First-principles data

| compound | symmetry | method | result |
|---|---|---|---|
| Al7 Ga8 Mg7 Mn1 O32 Sc1 | P1, triclinic | r2SCAN | shear modulus 106 GPa; Young's modulus E 270 GPa |
| Ni25 Pr4 | R3̄m, rhombohedral | r2SCAN | shear modulus 64 GPa; Young's modulus E 168 GPa |
| LaYMgTeSe3 | Pnma | r2SCAN | cell volume per atom 30 A^3/atom |
| N2 Na1 Sc6 | P3̄m1, trigonal | PBEsol | cell volume per atom 19 A^3/atom |